DFT-LDA gives orthorhombic KTlCdSnTe4 (space group I222) a m_e* of 0.28 m₀.

DFT (PBEsol) predicts that orthorhombic CsAuHgS2 (space group Cmme) has a B_0 of 19 GPa.

rSCAN predicts that tetragonal Mg2Cu (space group P4/mmm) (remark: doubtful: it includes the strain energy of another functional's geometry) has a ΔE relative to P-3m1 of -84.71 meV/atom.

PBEsol+DMFT predicts that monoclinic SiMnSe4 (space group C2/m) (-1% biaxial strain in the (100) plane) has a maximum dynamically screened moment of a d shell in the paramagnetic state of 3.115 μ_B and an instantaneous d-shell moment (maximum over sites) of 3.355 μ_B.

r2SCAN meta-GGA predicts that monoclinic ordered Sn0.2Ge0.8Se (space group C2/m) (+1% uniaxial strain along [100]) has a length of lattice vector a of 13.53 angstrom, a length of lattice vector b of 4.014 angstrom, a c-axis lattice parameter of 9.902 angstrom, a mass density of 5.721 g/cm^3, an average nearest-neighbor distance ⟨d_NN⟩ of 2.760 angstrom and a minimum distance from Se to its nearest neighbors of 2.703 angstrom.

HSE06 hybrid DFT predicts that cubic CaGeBr6 (space group Fm-3m) has a ΔE_f of -1.0 eV per atom.

r²SCAN+rVV10 gives monoclinic MoSeTe (space group Cm) (-1.5% biaxial strain in the (100) plane) a largest Te–ligand distance in the first coordination shell of 2.713 angstrom and an out-of-plane strain normal to (100) of 0.801 %.

r2SCAN meta-GGA gives hexagonal YI3 (space group P63/m) (on the lattice of NpI3) a lowest optical-branch frequency at the BZ center (negative for an imaginary mode) of 35.43 cm-1.